Simulation summary

[DFT (r2SCAN)] Ti2Rh in I4/mmm, #139: highest mode slope = 2.9 cm-1/GPa, highest mode Gruneisen parameter = 1.44, least Gruneisen parameter of modes from 50 cm-1 = 1.44, bulk modulus = 173 GPa
[DFT (r2SCAN)] CoNi8 in I4/mmm, #139: highest mode slope = 2.5 cm-1/GPa, highest mode Gruneisen parameter = 1.99, least Gruneisen parameter of modes from 50 cm-1 = 1.52, bulk modulus = 224 GPa
[DFT (r2SCAN)] Ag4Au4In in I4/mmm: highest mode slope = 3.5 cm-1/GPa, highest mode Gruneisen parameter = 2.90, least Gruneisen parameter of modes from 50 cm-1 = 2.7, bulk modulus = 117 GPa
[DFT (r2SCAN)] MgIr3Si7 in R-3c, #167: highest mode slope = 4.1 cm-1/GPa, highest mode Gruneisen parameter = 1.69, least Gruneisen parameter of modes from 50 cm-1 = 0.48, bulk modulus = 183 GPa
[DFT (r2SCAN)] La3SbO3 in C2/m, #12: highest mode slope = 6.2 cm-1/GPa, highest mode Gruneisen parameter = 1.13, least Gruneisen parameter of modes from 50 cm-1 = 0.0, bulk modulus = 85 GPa
[DFT (r2SCAN)] Cu2HgSiSe3S in Cm: highest mode slope = 8.0 cm-1/GPa, highest mode Gruneisen parameter = 1.19, least Gruneisen parameter of modes from 50 cm-1 = 0.6, bulk modulus = 69 GPa
[DFT (r2SCAN)] Lu2Ge2O7 in C2/m, #12: highest mode slope = 5.1 cm-1/GPa, highest mode Gruneisen parameter = 0.72, least Gruneisen parameter of modes from 50 cm-1 = -9.9, bulk modulus = 139 GPa
[DFT (r2SCAN)] Y2CuB4O10 in P21/c, #14: highest mode slope = 4.4 cm-1/GPa, highest mode Gruneisen parameter = 0.79, least Gruneisen parameter of modes from 50 cm-1 = 0.48, bulk modulus = 200 GPa
[DFT (r2SCAN)] YbCuAl2 in R-3m, #166: highest mode slope = 8.8 cm-1/GPa, highest mode Gruneisen parameter = 1.75, least Gruneisen parameter of modes from 50 cm-1 = 0.65, bulk modulus = 84 GPa
[r²SCAN+rVV10] GaTeCl in Pnnm, #58: highest mode slope = -0.9 cm-1/GPa, highest mode Gruneisen parameter = -0.05, least Gruneisen parameter of modes from 50 cm-1 = -0.08, bulk modulus = 20 GPa
[DFT (r2SCAN)] CsNO2 in P3121, #152: highest mode slope = 5.7 cm-1/GPa, highest mode Gruneisen parameter = 0.08, least Gruneisen parameter of modes from 50 cm-1 = 0.06, bulk modulus = 19 GPa
[DFT (r2SCAN)] MgCdZn2O4 in I-42m: highest mode slope = 7.8 cm-1/GPa, highest mode Gruneisen parameter = 1.85, least Gruneisen parameter of modes from 50 cm-1 = -0.9, bulk modulus = 131 GPa